Computed values

Calculations on Cs2Na2BaF7 (C2/m) with DFT (r2SCAN) yield a mean atoms-in-molecules (AIM) charge on Cs of 0.90 e, a mean atoms-in-molecules (AIM) charge on Na of 0.89 e, a mean atoms-in-molecules (AIM) charge on Ba of 1.73 e and a mean atoms-in-molecules (AIM) charge on F of -0.76 e.
Calculations on Sc3Hf5P8 (R-3m) with DFT (r2SCAN) yield a mean atoms-in-molecules (AIM) charge on Sc of 1.65 e, a mean atoms-in-molecules (AIM) charge on Hf of 1.85 e and a mean atoms-in-molecules (AIM) charge on P of -1.77 e.
With DFT (r2SCAN), we obtain for Ca2AgAu4Al3 (P-4m2) a mean atoms-in-molecules (AIM) charge on Ca of 1.47 e, a mean atoms-in-molecules (AIM) charge on Ag of -0.21 e, a mean atoms-in-molecules (AIM) charge on Au of -1.86 e and a mean atoms-in-molecules (AIM) charge on Al of 1.57 e.
With DFT (r2SCAN), we obtain for SrMn3Ge2 (P63/mmc) a mean atoms-in-molecules (AIM) charge on Sr of 1.38 e, a mean atoms-in-molecules (AIM) charge on Mn of 0.39 e and a mean atoms-in-molecules (AIM) charge on Ge of -1.28 e.
Calculations on Ta14NbW (Cmmm) with DFT (r2SCAN) yield a mean atoms-in-molecules (AIM) charge on Ta of 0.06 e, a mean atoms-in-molecules (AIM) charge on Nb of 0.18 e and a mean atoms-in-molecules (AIM) charge on W of -1.00 e.
Calculations on La2GeS5 (Pbam) with DFT (r2SCAN) yield a mean atoms-in-molecules (AIM) charge on La of 1.91 e, a mean atoms-in-molecules (AIM) charge on Ge of 1.32 e and a mean atoms-in-molecules (AIM) charge on S of -1.03 e.
With DFT (r2SCAN), we obtain for La2Pd4Sn3Bi (P-4m2) a mean atoms-in-molecules (AIM) charge on La of 1.61 e, a mean atoms-in-molecules (AIM) charge on Pd of -0.88 e, a mean atoms-in-molecules (AIM) charge on Sn of 0.10 e and a mean atoms-in-molecules (AIM) charge on Bi of -0.01 e.
Calculations on Ra2PBr (R-3m) with r2SCAN+rVV10 yield a mean atoms-in-molecules (AIM) charge on Ra of 1.40 e, a mean atoms-in-molecules (AIM) charge on P of -1.94 e and a mean atoms-in-molecules (AIM) charge on Br of -0.86 e.